Calculated properties

compound & case & theory & remark & C–H bond length [Å] & C-C bond distance [Å] & Δz above the uppermost heavy atom of the adsorbate-free surface [Å] \\
\hline
dehydrated a-SiO$_{2}$ (strained, exposed Si sites, 1.4 free OH nm⁻²) & C atom (in C3H7Cl2Si; bonded to 3 H and C) of reacted Si(nPr)Cl3 (split into C3H7Cl2Si (on O) and Cl (on Si)), surface coverage 0.69 nm⁻² & r²SCAN+rVV10 & one small patch, and a learned potential made the glass; the surface is metastable, as it has a lower form; other products may be lower & 1.09 & 1.52 & 4.2 \\